DFT results

Formula	Symmetry	Case	Method	Remark	Result
F-43m CdS(110) on Fd-3m Bi2Sn2O7(110)	-	-	r2SCAN+rVV10 with HSE06 band edges	this method missed its lab check	conduction offset (film less substrate) -0.31 eV
LaCoN<sub>3</sub>	P-1	-	r2SCAN meta-GGA	-	rms displacement along one axis at 0 K (La) 0.036 Å; rms displacement along one axis at 0 K (Co) 0.044 Å; rms displacement along one axis at 0 K (N) 0.064 Å
chalcopyrite AgGaS2	I-42d	Ga on S's site	r2SCAN with HSE06 band edges	further charges may be stable	transition level above valence band (+3/+1) 0.27 eV
PdAuZn<sub>6</sub>	C2/m	-	r2SCAN meta-GGA	-	field gradient Vzz (Au) -8.38 ×10²¹ V/m²; field gradient's asymmetry (Au) 0.93
RaPbSi2O6	Cmcm	at 300 K	r2SCAN meta-GGA	-	median lifetime (heat carriers along the best direction) 1.0 ps
Ag<sub>2</sub>HgSiTe<sub>2</sub>Se<sub>2</sub>	C2	-	r2SCAN+rVV10	-	rms displacement at 298 K (Se, a) 0.140 Å; rms displacement at 298 K (Se, b) 0.142 Å; rms displacement at 298 K (Se, c) 0.138 Å
ScRhPtAu	Pmmm	-	r2SCAN meta-GGA	-	field gradient's asymmetry (Rh) 0.07
La2CuSi	P21/m	-	r2SCAN meta-GGA	-	field gradient Vzz (Cu) 6.65 ×10²¹ V/m²; field gradient's asymmetry (Cu) 0.62; quadrupole coupling size (Cu) 35.4 MHz; highest NQR line (Cu) 18.8 MHz; field gradient Vzz (Si) 0.56 ×10²¹ V/m²; field gradient's asymmetry (Si) 0.35
VCrB<sub>4</sub>	P6/mmm	-	r2SCAN meta-GGA	-	Neel temperature 378 K
Ba2RhIrSi2	P-4m2	-	r2SCAN+rVV10	-	states at Fermi level 0.44 per eV per atom; unenhanced Sommerfeld coefficient 6.24 mJ/(mol K²)
BaPdPtAl<sub>5</sub>	Imm2	-	r2SCAN meta-GGA	-	field gradient's asymmetry (Pd) 0.59
orthorhombic RuP<sub>2</sub> (010) with a rhombohedral NiS (11-20) overlayer	-	-	r2SCAN+rVV10	this method failed a lab check: work of separation	work of separation 1.22 J/m²
WMo<sub>2</sub>Se<sub>4</sub>S<sub>2</sub>	P3m1	electrons	r2SCAN with spin–orbit coupling	The undoped crystal's own electrons and holes change the coefficient by 10 μV/K or more up to 10¹⁸ per cm³ at 900 K, and the second set's often at heavier doping and lower temperature too. Those values hang on the gap, and on giving electrons and holes the same relaxation time. r2SCAN usually makes a gap too narrow. HSE06 gives these bands a gap of 1.13 eV	highest power factor over relaxation time (with a coefficient of at least 100 microvolt per K, 300 K) 5.5 ×10¹⁰ W/(m K² s); highest power factor over relaxation time (with a coefficient of at least 100 microvolt per K, 600 K) 11 ×10¹⁰ W/(m K² s)
Pb<sub>3</sub>ZrTi<sub>2</sub>O<sub>9</sub>	Cm	Nb substituting for Zr (NbZr)	r2SCAN with HSE06 band edges	further charges may be stable	transition level above valence band (+1/0) 2.83 eV; transition level below conduction band (+1/0) 0.55 eV
CaGa<sub>2</sub>P<sub>2</sub>	P6<sub>3</sub>/mmc	Se substituting for P (SeP)	DD-RSH-CAM	-	transition level above valence band (+1/0) 0.59 eV; transition level below conduction band (+1/0) 0.17 eV
SrRu<sub>2</sub>O<sub>6</sub>	P6<sub>3</sub>/mcm	-	r2SCAN with spin–orbit coupling	-	orbital moments (spins along c, Ru) -0.010 μB; orbital moments (spins along a, Ru) -0.013 μB
trigonal GeO<sub>2</sub> (10-11) with a cubic CoGa (110) overlayer	-	-	r2SCAN+rVV10	this method failed a lab check: work of separation	work of separation 1.47 J/m²
Mn<sub>2</sub>ZnGa	Pmmn	-	r2SCAN meta-GGA	-	states at the Fermi level per eV per atom of its element (Mn 3d) 0.72; states at the Fermi level per eV per atom of its element (Zn 3d) 0.016; states at the Fermi level per eV per atom of its element (Ga 4s) 0.022; states at the Fermi level per eV per atom of its element (Ga 4p) 0.24
monoclinic Co<sub>3</sub>Se<sub>4</sub>	-	-	r2SCAN with spin–orbit coupling	-	magnetic anisotropy constant 0.19 MJ/m³; magnetic anisotropy energy 0.14 meV per magnetic atom
Rb3Li2AuF9	P-3m1	197Au Mössbauer spectrum	r2SCAN meta-GGA	-	quadrupole splitting (Au) 3.50 mm/s; field gradient Vzz (Au) 33.0 ×10²¹ V/m²; field gradient's asymmetry (Au) 0.01
columbite TiO<sub>2</sub>	-	Nb substituting for Ti (NbTi), growth conditions most conducive to defect formation	r2SCAN with HSE06 band edges	further charges may be stable	formation energy with Fermi level in mid gap -1.26 eV
CsAuPaTe<sub>3</sub>	Cmcm	-	r2SCAN+rVV10	-	quadrupole coupling size (Au) 59.9 MHz; highest NQR line (Au) 30.1 MHz
Sr<sub>2</sub>Pd<sub>3</sub>P<sub>3</sub>	Immm	holes	r2SCAN with spin–orbit coupling	The undoped crystal's own electrons and holes change the coefficient by 10 μV/K or more up to 10²¹ per cm³ at 300 K, up to 10²¹ at 600 K and up to 10²¹ at 900 K, and the second set's often at heavier doping and lower temperature too. Those values, of which some even have their sign reversed, hang on the overlap, and on giving electrons and holes the same relaxation time. r2SCAN can close a real gap	Seebeck coefficient at 300 K (doping 1e+18 per cm³) 0 μV/K; Seebeck coefficient at 300 K (doping 1e+19 per cm³) 0 μV/K; Seebeck coefficient at 300 K (doping 1e+20 per cm³) 0 μV/K; Seebeck coefficient at 300 K (doping 1e+21 per cm³) 1 μV/K
SrLaGa	Cmcm	-	r2SCAN meta-GGA	-	field gradient Vzz (Sr) 3.13 ×10²¹ V/m²; field gradient's asymmetry (Sr) 0.88; quadrupole coupling size (Sr) 23.1 MHz; highest NQR line (Sr) 3.60 MHz; field gradient Vzz (La) 8.60 ×10²¹ V/m²; field gradient's asymmetry (La) 0.39
Sr<sub>2</sub>Al<sub>2</sub>SiO<sub>7</sub>	P2<sub>1</sub>	-	r2SCAN meta-GGA	signs depend on the cell's orientation	Pockels coefficient (r52) -0.09 pm/V
Ni<sub>4</sub>PtSn	P6/mmm	-	r2SCAN with spin–orbit coupling	-	magnetic anisotropy constant -1.34 MJ/m³; magnetic anisotropy energy -0.16 meV per magnetic atom
Ca4NiO6	R-3c	O vacancy	HSE06 hybrid DFT	further charges may be stable	transition level above valence band (+1/0) 1.28 eV; transition level below conduction band (+1/0) 1.76 eV
Ba<sub>5</sub>Ge<sub>2</sub>As	I4/mcm	-	r2SCAN meta-GGA	-	volume 37.3 Å³ per atom
interface of Al<sub>0.75</sub>In<sub>0.25</sub>N with Ga<sub>0.8125</sub>Al<sub>0.1875</sub>N, (0001) orientation, at the in-plane lattice constant of GaN	-	-	HSE06 with spin–orbit coupling	the electron barrier from the first layer into the second missed its lab check	electron barrier from the first layer into the second 0.178 eV
Hf<sub>2</sub>(CN<sub>2</sub>)N<sub>2</sub>	P-3m1	N interstitial (N<sub>i</sub>), at the chemical potentials of the host's decomposition phases	r2SCAN with HSE06 band edges	further charges may be stable	formation energy with Fermi level at valence band top (charge +3) 1.18 eV
Sr<sub>3</sub>Ir<sub>2</sub>Zn<sub>3</sub>	Cmcm	193Ir Mössbauer spectrum	r2SCAN meta-GGA	-	quadrupole splitting (Ir) 1.93 mm/s; field gradient Vzz (Ir) 11.0 ×10²¹ V/m²; field gradient's asymmetry (Ir) 0.95
Ir<sub>2</sub>TaIn	P4/mmm	-	r2SCAN meta-GGA	-	field gradient Vzz (Ir) 9.91 ×10²¹ V/m²; field gradient's asymmetry (Ir) 0.00; quadrupole coupling size (Ir) 196 MHz; highest NQR line (Ir) 97.8 MHz; field gradient Vzz (Ta) 2.42 ×10²¹ V/m²